DFT results

Formula & Symmetry & System & Theory & Remark & Result \\
\hline
In-Zn-O in the amorphous phase (In:Zn at. ratio 1:1) & - & Zn atom (bonded to 4 O; 3.62 Å from the defect) at interstitial H (charge -1; as H on metal; nearest metals In at 1.8 Å, In at 2.0 Å, In at 2.9 Å, In at 2.9 Å and In at 3.0 Å) & LAK on r2SCAN geometries & such values missed their lab check; a learned potential made the glass; usually not the lowest form at this charge & ⁶⁷Zn NMR quadrupolar coupling parameter C_Q 22.2 MHz \\
the gas-phase dissociative electron attachment e⁻ + CoHF2 → CoHF⁻ + F & - & - & B2GP-PLYP-D3(BJ)//ωB97X-D3(BJ) & not checked against measurements; spin-contaminated & thermochemical threshold at 0 K 1.90 eV \\
amorphous HfO2 with 6.7 OH per 100 Å² of surface & - & MoO2Cl2 adsorbed on a full inhibitor layer of acetylacetone (enol) (bound by Hacac + OH* → C5H7O2* + H2O; 3.3 per nm²), less one molecule per cell,, 1.19 nm² cell, gas at 10 Pa & transition-state theory on ωB97M-V//r2SCAN+rVV10 & not checked against measurements; one patch of a glass that a learned potential made; with estimated vibrations & log10 of the equilibrium fractional coverage by the intact molecule at 400 °C, ignoring reactions -4.3 \\
rutile SnO2 & P42/mnm & C on Sn's site & G0W0@r2SCAN + r2SCAN relaxation energies & the host's gap may be too narrow; the carriers probably lie mostly on the host's atoms; not converged with the cell's size; not checked against measurements & (0/+) thermodynamic transition level above the valence band edge 1.13 eV \\